First-principles data

Within rev-vdW-DF2, the dissociation of adsorbed MoOF into adsorbed MoO and F on Mo(321) is found to have a Mo-F distance in the transition state (breaking bond) of 2.79 Å, a magnitude of the transition state's imaginary frequency (rigid slab) of 146 cm-1, a net Bader charge on the adsorbate in the transition state of -1.42 e and a zero-point correction to the forward barrier of -0.03 eV.